Simulation summary

Crystal & Symmetry & Functional & Shear modulus (VRH average) [GPa] & Polycrystalline Young's modulus (Hill) [GPa] & Γ-point frequency of the computational cell's topmost phonon branch [cm-1] & Excess enthalpy over a mechanical mixture of P1̄ VS₂N₃Cl₂ and P1̄ VSe₂N₃Cl₂ [meV atom⁻¹] & Poisson's ratio from the Hill-averaged bulk and shear moduli \\
\hline
V2Se3SN6Cl4 & P1 & PET-OMat-S+D3(BJ) (machine-learned potential) & 10.26 & 25.63 & 986.2 & -4.053 & 0.249 \\